Calculated properties

[r2SCAN+rVV10] hydroxylated monoclinic HfO2(-111) surface (2.3 terminal OH/nm², 2.3 bridging OH/nm²), surface Hf atom (bonded to 6 O, and to O of the adsorbate; 1.8 Å below the adsorbate-free surface's top heavy atom; one of 2 alike) beside reacted HCOOH (split into CHO2 (on Hf) and H (on O)), adsorbed at a surface density of 0.76 × 10¹⁴ per cm² (remark: other products may be lower): minimum Hf–O bond length = 2.07 Å, longest Hf-O bond distance = 2.26 Å, d(Hf–O_ads) = 2.22 Å